Computed values

LaMg2In2 intermetallic (I4/mmm, #139) was studied in r2SCAN, where its unscreened plasma energy of free electrons equals 3.52 eV, its least unscreened plasma energy over polarisations equals 2.87 eV, its lowest plasmon equals 11.58 eV, its plasmonic quality −ε1/ε2 at 633 nm equals 0.12, its sunlight absorbed by an opaque piece equals 41 % and its daylight through a 10 nm film equals 24 %.